1T-zirconium ditelluride by r²SCAN+rVV10 (remark: without LO-TO splitting) => highest optical phonon frequency at Γ 216 cm⁻¹